DFT results

Cu3AuCa2Ge4 [P-4m2, tetragonal], neutral Au-on-Ge antisite defect (AuGe) (site 1 of 3), 30-site supercell / EV93 / D(E) averaged from about 0.4 eV below to about 0.4 eV above EF: 0.389 states/eV per atom
Mo5Nb3 [Im-3m, cubic] / HSE06 hybrid DFT / D(E) averaged from about 0.4 eV below to about 0.4 eV above EF: 0.474 states/eV per atom
TiHf2Si2 [P4/mbm, tetragonal], neutral Ti-on-Hf antisite defect (TiHf), 30-site supercell / SCAN / D(E) averaged from about 0.4 eV below to about 0.4 eV above EF: 0.761 states/eV per atom
AgTi2ZrN [P4/mmm, tetragonal] / rev-vdW-DF2 / D(E) averaged from about 0.4 eV below to about 0.4 eV above EF: 0.821 states/eV per atom
NbTaC [P3m1, trigonal], vanadium on the Nb site, 25% V doping / MVS / D(E) averaged from about 0.4 eV below to about 0.4 eV above EF: 0.313 states/eV per atom
NiZr2AsP [P6_3/mmc, hexagonal] / DFT-LDA / D(E) averaged from about 0.4 eV below to about 0.4 eV above EF: 0.286 states/eV per atom
Ta3Ge2 [P4/mbm], neutral Ge vacancy, 30-atom cell / GGA-PBEsol / D(E) averaged from about 0.4 eV below to about 0.4 eV above EF: 0.466 states/eV per atom
CrMnYSi2 [I-4m2, tetragonal], neutral C interstitial (C_{i}), 25-site supercell / HISS / D(E) averaged from about 0.4 eV below to about 0.4 eV above EF: 0.255 states/eV per atom / spin polarisation in the vicinity of the Fermi level: 5.46 % / M_tot per cell: 2.491 μB / largest single-site spin moment (m_max): 4.051 μB
D022 Al3Ti [I4/mmm, tetragonal], Pb on the Al site (PbAl) (site 1 of 2), 1 out of 27 / GGA-PBEsol / D(E) averaged from about 0.4 eV below to about 0.4 eV above EF: 0.430 states/eV per atom
Al16Co7Ti6 [Fm-3m, cubic], neutral Co-on-Ti antisite defect (CoTi), 29-site supercell / BLYP / D(E) averaged from about 0.4 eV below to about 0.4 eV above EF: 0.567 states/eV per atom
Cu2ZnGeS2Te2 [Fmm2] / r2SCAN+SOC / D(E) averaged from about 0.4 eV below to about 0.4 eV above EF: 0.113 states/eV per atom
Ca5Ge3 [I4/mcm, tetragonal], neutral interstitial Ge (Ge_{i}), 32-site supercell / v2-sregTM (remark: doubtful: the average over energy may be far from the value at the Fermi level itself, and can even change the other way) / D(E) averaged from about 0.4 eV below to about 0.4 eV above EF: 0.380 states/eV per atom
NbNiP2 [P6_3/mmc, hexagonal], Ta on the Nb site (TaNb), 1 out of 8 / HSE06 hybrid DFT / D(E) averaged from about 0.4 eV below to about 0.4 eV above EF: 0.305 states/eV per atom
Pt4CoNiCu8 [P2/m] / r2SCAN meta-GGA / D(E) averaged from about 0.4 eV below to about 0.4 eV above EF: 0.493 states/eV per atom / spin polarisation in the vicinity of the Fermi level: -27.81 % / largest single-site spin moment (m_max): 1.974 μB / mixing enthalpy with respect to R-3m Pt2NiCu4 and R-3m Pt2CoCu4: -0.984 meV/atom
InNiLa [P31m, trigonal], Cd on the In site (CdIn), 1 out of 9 / HSE06 hybrid DFT / D(E) averaged from about 0.4 eV below to about 0.4 eV above EF: 0.561 states/eV per atom
BiSr2F2 [I4/mmm, tetragonal] / OFR2 / D(E) averaged from about 0.4 eV below to about 0.4 eV above EF: 0.163 states/eV per atom
Fe4RhPt [P2/m] / DFT-LDA / D(E) averaged from about 0.4 eV below to about 0.4 eV above EF: 1.023 states/eV per atom / spin polarisation in the vicinity of the Fermi level: -43.45 % / largest single-site spin moment (m_max): 2.739 μB
CrMn4O8 [C2/m, monoclinic] / r2SCAN+rVV10 (remark: not the ground state) / D(E) averaged from about 0.4 eV below to about 0.4 eV above EF: 0.207 states/eV per atom / spin polarisation in the vicinity of the Fermi level: 6.55 % / largest single-site spin moment (m_max): 4.191 μB
Pt2Mo3W3 [P4mm, tetragonal], Mn on the W site (MnW) (next to 2 Mo, 4 Pt and 6 W), 1 out of 12 / r2SCAN+rVV10 / D(E) averaged from about 0.4 eV below to about 0.4 eV above EF: 0.762 states/eV per atom / spin polarisation in the vicinity of the Fermi level: -3.38 % / M_tot per cell: 2.596 μB / largest single-site spin moment (m_max): 3.329 μB
Ir6TaZr [P4/mmm, tetragonal], neutral Zr-on-Ta antisite defect (ZrTa), 32-site supercell / DFT-LDA / D(E) averaged from about 0.4 eV below to about 0.4 eV above EF: 0.583 states/eV per atom
RuCu3Zn4 [P4/mmm], neutral Ru-on-Cu antisite (site 3 of 3), 32-atom cell / AM05 / D(E) averaged from about 0.4 eV below to about 0.4 eV above EF: 0.392 states/eV per atom
RhMn4Ta [F-43m, cubic] / rMS-RPBEl (remark: doubtful: the average over energy may be far from the value at the Fermi level itself, and can even change the other way) / D(E) averaged from about 0.4 eV below to about 0.4 eV above EF: 1.250 states/eV per atom
BaMg9Al3 [P-1], neutral Al vacancy (next to 2 Al and 8 Mg), 26-atom cell / HSE06 hybrid DFT / D(E) averaged from about 0.4 eV below to about 0.4 eV above EF: 0.357 states/eV per atom
Sn2AuPdLa [P-1, triclinic], neutral La-site vacancy (VLa), 30-site supercell / HSE06 hybrid DFT / D(E) averaged from about 0.4 eV below to about 0.4 eV above EF: 0.373 states/eV per atom